Simulation summary

With sX-LDA, we obtain for Cs4SrCaMg2Bi4 (space group Fmm2, no. 42) a computed VBM–CBM gap of 0.66 eV. Calculations on LaYScGaC (space group Pmmm, no. 47) (-1.6% biaxial strain in the (001) plane) with DFT (PBEsol) yield a computed VBM–CBM gap of 0.00 eV. With r2SCAN50, we obtain for CuCdAlTe3 (space group Cm, no. 8) a computed VBM–CBM gap of 3.89 eV. With SOGGA11-X, we obtain for sanmartinite (zinc tungstate) a computed VBM–CBM gap of 6.46 eV. With DFT (r2SCAN), we obtain for CoNi5 (space group P-62m, no. 189) (+1% biaxial strain in the (0001) plane) a computed VBM–CBM gap of 0.00 eV. Calculations on InNbP2O8 (space group C2/m, no. 12) with r2SCAN+rVV10 yield a computed VBM–CBM gap of 1.56 eV. Calculations on Ga2AlN2P (space group P3m1, no. 156) (at 5 GPa) with DFT (r2SCAN) yield a computed VBM–CBM gap of 0.00 eV. With HISS, we obtain for HfTiZr4Si4 (space group P4/m, no. 83) a computed VBM–CBM gap of 0.00 eV.